[PET-OMat-S (machine-learned potential)] Ti2SiGe (#10), [100] axis strained uniaxially by -1.2% (remark: without LO-TO splitting): highest Γ-point phonon frequency = 354 cm⁻¹
[DFT (PBE)] In4PAs2Sb (#38): a = 4.413 Å, cell parameter along the b axis = 8.854 Å, lattice parameter c = 12.48 Å, volumetric mass density = 5.188 g/cm^3, mean nearest-neighbor separation = 2.656 Å, shortest In–neighbor distance in the first coordination shell = 2.617 Å
[DFT (PBE)] Co5Pd3SiGe3 (#156), same cell size and shape as Co5Ni3SiGe3: total magnetic moment per atom = 0.12 μ_B/atom
[HSE06 hybrid DFT] Mo2SSe3 (#156), [0001] axis strained uniaxially by +3.6%: calculated band gap = 1.21 eV